crystal & system & method & remark & result \\
\hline
wurtzite GaN & Cr$_{Ga}$ center, charge 0, spin 3/2, about C1 symmetry, nucleus: Ga with 4 N at 1.92 to 1.95 Å, 3.23 Å from the atom with the most spin & DD-PBE0 on HSE06 geometries & - & nuclear quadrupole coupling constant (NQCC) of gallium-69 3.15 MHz; Voronoi spin population of the atom 0.015 electrons \\
monoclinic Ga$_{2}$O$_{3}$ & O$_{i}$ center, charge -1, spin 1/2, about Ci symmetry, nucleus: Ga with 4 O at 1.81 to 1.86 Å, 6.06 Å from the atom with the most spin, mean of 2 alike & DFT-HSE06 & this charge is never the stable one & nuclear quadrupole coupling constant (NQCC) of gallium-69 16.5 MHz; EFG asymmetry parameter η 0.89; Voronoi spin population of the atom 0.001 electrons; spin-up minus spin-down p occupation in the atom's PAW sphere 0.001 electrons \\